3C-SiC, +3% uniaxial strain along [110], other dimensions held; GFN1-xTB (tight binding); mean electron mass: 0.44 m_e; vs experiment: unstrained SiC (zincblende, F-43m): electron mass 0.31 m_e
CaSc2HfO6 (R32); SevenNet-l3i5 (machine-learned potential) (remark: without LO-TO splitting); top optical phonon: 687 cm-1
ordered In2S1.5Te1.5 (C2/m), +1% biaxial strain in the (100) plane; rVV10; density of states within about 0.2 eV of the Fermi level: 0.210 states/eV per atom; energy relative to the unstrained cell: 1.283 meV/atom; mean in-plane stress, positive in tension: 0.644 GPa
CdTiO2Se (P4/mmm); MACE-MPA-0 (machine-learned potential); lowest optical phonon at the zone centre (negative if imaginary): -238.4 cm⁻¹